DFT results

HSE06+D3 run on In5GaSe6 (space group No. 8), -1% biaxial strain in the (001) plane finished: longest Se bond length in the first coordination shell = 2.645 Å, strain along the (001) plane normal = 0.697 %
DD-r2SCANH run on C6H12N2PdS4 (space group No. 2) finished: theoretical electronic band gap = 4.57 eV